Simulation summary

Within rev-vdW-DF2, Ti on W's site in free-standing monolayer 2H-WS2 (remark: not checked against measurements) is found to have a ΔH$_f$(q = 0) vs hcp Ti and bcc W of -0.30 eV.

free-standing 2H-phase WSe$_2$ monolayer with one Se atom replaced by CH$_2$ was studied in r2SCAN+rVV10 (remark: not checked against measurements), where its formation energy when neutral (from graphite, H2 gas and solid Se) equals 1.74 eV.

Ti_S in free-standing monolayer 2H-MoS$_2$ was studied in rev-vdW-DF2 (remark: a lower bound, as the guest's own compounds aren't counted; not checked against measurements), where its E$_f$(q = 0), Mo-rich, μ_Ti = μ(hcp Ti) equals 1.32 eV and its E$_f$(q = 0), S-rich, μ_Ti = μ(hcp Ti) equals 2.66 eV.

Sc_Mo in free-standing monolayer 2H-MoSe$_2$ was studied in HSE06 (remark: not checked against measurements), where its ΔH$_f$(q = 0) vs hcp Sc and bcc Mo equals 0.04 eV.